{"compound": "MoCr4Ir", "space_group": "F-43m", "method": "DFT-r2SCAN", "bulk elastic modulus [GPa]": 256}
{"compound": "BiCrF6", "space_group": "R-3", "method": "r2SCAN+U", "bulk elastic modulus [GPa]": 20}
{"compound": "Ti6IrZn5", "space_group": "Cmmm", "method": "DFT-r2SCAN", "bulk elastic modulus [GPa]": 141}
{"compound": "Sc3Zr3In2", "space_group": "Pmmm", "method": "DFT-r2SCAN", "bulk elastic modulus [GPa]": 78}
{"compound": "Y6WTe2", "space_group": "P-62m", "method": "r2SCAN+rVV10", "bulk elastic modulus [GPa]": 60}
{"compound": "CsTmSiS4", "space_group": "P212121", "method": "r2SCAN+rVV10", "bulk elastic modulus [GPa]": 30}
{"compound": "CrAsO4", "space_group": "I4_1md", "method": "r2SCAN+U", "bulk elastic modulus [GPa]": 223}
{"compound": "NiV5(PO4)6", "space_group": "P1", "method": "r2SCAN+U", "bulk elastic modulus [GPa]": 142}